Calculated properties

AlH3(NMe3) adsorbed on α-cristobalite SiO2(101) with 4.9 single silanols per nm², adsorbed as the whole molecule, 0.61 per square nanometre by r2SCAN+rVV10 (remark: this method missed its lab check) → adsorption energy (negative if bound) -0.87 eV